DFT results

The reaction O-H* + MoCp2H2 → O-MoH2(C5H5)* + CpH (MoCp2H2 = bis(cyclopentadienyl)dihydridomolybdenum) on amorphous WO3 with 4.1 OH per nm² (a model of tungsten's native oxide) (1.46 nm² cell) was studied in optB88-vdW//r2SCAN+rVV10 (remark: not checked against measurements; one patch of a glass that a learned potential made), where its ΔE_rxn (separated reactants → adsorbed products) equals -0.94 eV, its ΔE, separated reactants → separated products equals 0.33 eV and its by-product desorption energy equals 1.27 eV. Within one-shot HSE06 on r2SCAN+rVV10 orbitals and geometries, an unsupported 8-cation-layer (101) slab cleaved from ferroelectric o-ZrO2 (Pca21) (polar axis c, with 3 HF taken up on each face per 37 Å² cell) (remark: not checked against measurements) is found to have a bulk energy difference ΔE, parent phase minus monoclinic (P21/c) phase of 62.4 meV per cation. Within HSE06 (partly with r2SCAN force constants) + T-matrix and Boltzmann transport, Pb replacing Al (Pb_Al) in aluminium nitride (charge -1, no free-carrier scattering, 1e20 defects/cm³, averaged over directions) (remark: the same calculation in r2SCAN missed its lab check on dopants that give free carriers; the defect's scattering is probably a little low) is found to have a kL (T = 200 K) of 107 W/m-K, a kL (T = 400 K) of 78.6 W/m-K and a kL (T = 600 K) of 61.1 W/m-K. Within ωB97M-V/SMD//B3LYP-D4 with 12 explicit outer waters, the reaction [Cu(H2O)6]²⁺ + HPO4²⁻ ⇌ [Cu(HPO4)(H2O)4] + 2 H2O in aqueous solution (ligand, in any protonation state: phosphate) (remark: this method missed its lab check; the method's mean absolute error on like measurements is 1.8 log units) is found to have a log10 of the stability constant at 25 °C of 6.8 and a standard reaction free energy ΔG° at 25 °C of -38.7 kJ mol⁻¹. Within r2SCAN+rVV10, a 3-atom Au cluster on bare α-Al2O3(0001) (unreacted with the surface) (remark: this method missed its lab check; the flat form isn't level) is found to have an energy of the heaped or upright form less the flat-lying form of 0.34 eV. Within LAK on r2SCAN geometries, a Ga atom (bonded to 5 O at 1.89 to 2.00 Å) in a-In–Ga–Zn–O with cation ratio In:Ga:Zn = 2:1:1 (defect-free, quenched sample 3) (remark: such values missed their lab check; a learned potential made the glass; the sign means little, as η is near 1) is found to have a ⁷¹Ga quadrupole coupling constant (C_Q) of -12.3 MHz. the aqueous cleavage of the Zr-O bond of Zr(OH)3-OSi(OH)3 (a cluster model of a silicate of Zr) by HF (3 further explicit waters, etchant at 1 mol/L, a path on which the metal first binds the new group) was studied in ωB97M-V/C-PCM//B3LYP-D4 (remark: this method missed its lab check; includes the metal's uptake of water; the metal may hold too few waters; forms with a further bridge, which can be much lower, were left out), where its Gibbs free energy of the reactant complex relative to the separated reactants at 25 °C equals -61.9 kJ mol⁻¹, its Gibbs free energy of the first transition state (Zr-F bond formation) relative to the separated reactants at 25 °C equals -31.6 kJ mol⁻¹, its ΔG of the first intermediate (bond unbroken, new non-aqua ligand on the metal) vs. separated reactants at 25 °C equals -111.7 kJ mol⁻¹, its free energy at 25 °C of the second activated complex (2 hydrogen transfers) relative to the sum of the individual reactant free energies equals -52.5 kJ mol⁻¹, its ΔG(IM2) relative to isolated reactants (bond unbroken, new metal-bound group other than H₂O, T = 25 °C) equals -62.0 kJ mol⁻¹ and its free energy at 25 °C of the third activated complex (cleavage of the Zr-O bond) with the separated reactants taken as zero equals -36.8 kJ mol⁻¹. Within DFT-r2SCAN, a Zn atom (bonded to 4 O and 1 H; to 4 O without the defect; 2.23 Å from the defect) at an O vacancy holding one H (charge -1; as H on metal; the missing O was bonded to 1 In and 3 Zn; nearest metals Zn at 1.6 Å, Zn at 1.8 Å, In at 2.0 Å, Zn at 2.1 Å and Zn at 3.5 Å) in a-In–Ga–Zn–O with cation ratio In:Ga:Zn = 1:1:4 (remark: such values missed their lab check; a learned potential made the glass; it may ionize in a larger cell; metals trap two of the electrons, and in HSE06 such forms are almost never as stable as charge +1) is found to have an electric quadrupole interaction constant C_Q(⁶⁷Zn) of -19.6 MHz and a η (EFG) of 0.68.